(010) Co4Ir5 surface [Immm], terminated by Co2Ir over 3 Ir by r²SCAN -> moment within spheres of topmost atoms (Co) 2.09 μB, moment within spheres of topmost atoms (Ir) 0.00 μB
(10-10) GdAuIn surface [P-62m], terminated by Gd over Au by r²SCAN -> moment within spheres of topmost atoms (Gd) 7.16 μB
(10-1) CaCuCrS3 surface [P2_1/m], terminated by Ca over S by r²SCAN -> moment within spheres of topmost atoms (Cr) 2.74 μB
(100) Ag2ZnZr2F14 surface [C2/m], terminated by AgF3 over Zr by r²SCAN -> moment within spheres of topmost atoms (Ag) 0.42 μB
Ba2Ti6O13 [C2/m], (20-1) surface, ending in O over O and Ba by r2SCAN+U -> moment within spheres of topmost atoms (Ti) 0.63 μB
(1-12) Sr6MnIn(BO3)6 surface [P-1], terminated by O over O, 2 O, B and Sr by r2SCAN+U -> moment within spheres of topmost atoms (Mn) 3.08 μB
(10-11) GdCuO2 surface [P6_3/mmc], terminated by half a plane of Gd over O by r²SCAN -> moment within spheres of topmost atoms (Gd) 6.72 μB
(001) MnHP2O7 surface [P2_1/c], terminated by Mn over HO4 by r2SCAN+U -> moment within spheres of topmost atoms (Mn) 3.25 μB
(111) L12 Fe3Ga surface [Pm-3m], terminated by Fe3Ga over Fe3Ga by r²SCAN -> moment within spheres of topmost atoms (Fe) 2.84 μB
(001) Na3CoO3 surface [P-1], terminated by Na over O by r2SCAN+U -> moment within spheres of topmost atoms (Co) 2.69 μB
(110) EuHg surface [Pm-3m], terminated by EuHg over EuHg by r²SCAN -> moment within spheres of topmost atoms (Eu) 7.00 μB
CuSO4 [Pnma], (011) surface, ending in half a plane of CuO2 over O by r²SCAN -> moment within spheres of topmost atoms (Cu) 0.65 μB